Computed values

TaNbN2 (Pmm2)
functional: PBE
DOS near EF (about ±0.4 eV): 0.089 states/eV per atom

Al₂BLaRu₂ (P4/mmm), C on the B site, 25% C doping
functional: PBE
DOS near EF (about ±0.4 eV): 0.402 states/eV per atom

Ge₃Pt₂ (Pnma)
functional: optB88-vdW
DOS near EF (about ±0.4 eV): 0.257 states/eV per atom

Bi₂GaIn (R3m), Se on the Bi site (next to 3 Ga and 1 In), 25% Se doping
functional: PBE
DOS near EF (about ±0.4 eV): 0.233 states/eV per atom

CrIr₃Si₄ (R3)
functional: PBEsol
DOS near EF (about ±0.4 eV): 0.568 states/eV per atom
spin polarization ratio near the Fermi energy: 4.81 %
maximum site-projected spin moment: 0.422 Bohr magnetons

MgLa6In (Cm), neutral La vacancy (site 4 of 6), 24-atom cell
functional: PBE
DOS near EF (about ±0.4 eV): 1.411 states/eV per atom

Ca2Y2CAs2 (P-6m2), neutral C vacancy, 28-atom cell
functional: PBEsol
DOS near EF (about ±0.4 eV): 0.321 states/eV per atom

GeSn (Pmma)
functional: LDA
DOS near EF (about ±0.4 eV): 0.084 states/eV per atom